Simulation summary

Task: estimate the r2SCAN result for Pu1 Sn2 (I41/amd).
Answer: average volume per atom 26.2 Å3/atom

Task: estimate the r2SCAN result for In1 Pt1 Sr3 (C2/m).
Answer: elastic constant C11 47.2 GPa, elastic constant C12 21.2 GPa, elastic constant C13 15.7 GPa, elastic constant C22 36.9 GPa, elastic constant C23 26.1 GPa and elastic constant C33 46.3 GPa

Task: estimate the r2SCAN result for TiFeRuIr (F-43m).
Answer: total DOS at the Fermi energy calculated with SOC 0.23 per eV per atom and atomisation energy per atom including spin-orbit effects 5.98 eV per atom

Task: estimate the r²SCAN+U result for Ca1 Co1 O6 Sr3 (R-3c).
Answer: Ca NQCC (absolute value) 7.25 MHz, frequency of the uppermost Ca NQR line 1.55 MHz, main component Vzz of the EFG tensor at Co 13.8 ×10²¹ V/m², asymmetry parameter η of the Co EFG tensor 0.52, Co NQCC (absolute value) 140 MHz and frequency of the uppermost Co NQR line 29.1 MHz

Task: estimate the r²SCAN shifted to the HSE06 gap result for Cu2 Mg1 Se4 Si1 (Pmn21).
Answer: RI at 589 nm (along a) 2.76, refractive index at 589 nm for light polarized along b 2.82 and refractive index n in the crystallographic c direction at λ = 589 nm 2.82

Q: What does r2SCAN give for Bi1 Pd2 Y5 (I4/mcm)?
A: The occupation n_6p per Bi atom is 3.8 and the mean energy of the filled bismuth 6p states measured from the Fermi level is -3.09 eV.

Task: estimate the r2SCAN result for CrNi5Ir6 (C2/m).
Answer: Drude plasma frequency 4.60 eV, rms Fermi velocity ⟨v_F²⟩^(1/2) 3.22 ×10⁵ m/s, ρ0λ product 8.23 ×10⁻¹⁶ Ω m², minimum plasma frequency 4.13 eV, ħω_p (max) 5.27 eV and resistivity–mean free path product along the best axis 6.55 ×10⁻¹⁶ Ω m²

Task: estimate the r2SCAN result for Mg2HfSn (P4/mmm).
Answer: total DOS at the Fermi energy calculated with SOC 0.42 per eV per atom

Q: What does r2SCAN give for Pt1 Si3 Y3 (C2/m)?
A: The mean atoms-in-molecules (AIM) charge on Y is 1.60 e, the mean atoms-in-molecules (AIM) charge on Pt is -1.75 e and the mean atoms-in-molecules (AIM) charge on Si is -1.02 e.

Task: estimate the HSE06 result for Al1 Ir1 Si1 (Pmn21).
Answer: calculated band-gap energy 0.00 eV

Q: What does r²SCAN+rVV10 give for C14H18Cl2N2 (C2)?
A: The mean atoms-in-molecules (AIM) charge on C is 0.02 e, the mean atoms-in-molecules (AIM) charge on H is 0.20 e, the mean atoms-in-molecules (AIM) charge on N is -1.19 e and the mean atoms-in-molecules (AIM) charge on Cl is -0.76 e.

Task: estimate the r2SCAN result for F6 Li2 Na1 Zn1 (C2/c).
Answer: calculated minimum vertical gap between the valence and conduction bands 0.13 eV

Q: What does r2SCAN give for Lu1 O12 Y7 (I212121)?
A: The hole effective mass along the a axis is 2.3 mₑ, the hole effective mass along b is 7.9 mₑ and the hole effective mass along c is 9.1 mₑ.

Task: estimate the r2SCAN result for Ga1 Ir4 Y4 (C2/m).
Answer: elastic constant C44 33.3 GPa, elastic constant C55 56.5 GPa, elastic constant C66 42.1 GPa, elastic constant C15 2.3 GPa, elastic constant C25 -7.4 GPa and elastic constant C35 -7.5 GPa

Task: estimate the r2SCAN result for RhPd2Al3 (P-3m1).
Answer: average volume per atom 13.9 Å3/atom

Q: What does r2SCAN give for Ba2 Pt1 Sn6 (P-3m1)?
A: The reflectivity at 450 nm is 55 %, the reflectivity at 550 nm is 55 %, the reflectivity at 633 nm is 57 % and the reflectivity at 650 nm is 57 %.